crystal; system; theory; remark; result
slab model of the monoclinic Hf0.5Zr0.5O2 (-111) surface (P21/c, free-standing, 4 cation layers); Hf and Zr in alternate planes, bare; r²SCAN+rVV10; not checked against measurements; "average bond length in cation layer 1 from the surface (averaged over both surfaces) 2.115 Å; average bond length in cation layer 2 from the surface (averaged over both surfaces) 2.133 Å"
a free-standing (100) film of 6 cation layers cut from antipolar orthorhombic (Pbca) ZrO2; indexed on a 10.1 × 5.3 × 5.1 Å cell, with 2 NH3 taken up on each face per 27 Å² cell; r²SCAN+rVV10; not checked against measurements; "average bond length in cation layer 1 from the surface (averaged over both surfaces) 2.155 Å; average bond length in cation layer 2 from the surface (averaged over both surfaces) 2.147 Å; average bond length in cation layer 3 from the surface (averaged over both surfaces) 2.152 Å"